crystal; symmetry; system; functional; remark; result
gas-phase dissociative ionization e⁻ + In(NMe2)3 → In(NMe2)2⁺ + NMe2 + 2 e⁻; -; -; PBE0-D3(BJ)//ωB97X-D3(BJ); "not checked against measurements; a ground state's spin is unsure"; thermodynamic threshold energy at 0 K 8.54 eV
Al3Pd2; P-3m1; point defect Pd_i; r2SCAN; -; "point-defect relaxation volume from a 180-site supercell calculation 5.4 Å3; d_min(defect–Al) 2.64 angstrom; Bader charge of the Pd defect atom -1.48 e"